Simulation summary

Task: estimate the r2SCAN+rVV10 result for HgS4Tl2 (P-42m).
Answer: shear modulus 15 GPa and Young's modulus 39 GPa

Task: estimate the r2SCAN result for CdCuScTe4Tl2 (R3m).
Answer: energy of formation -0.65 eV per atom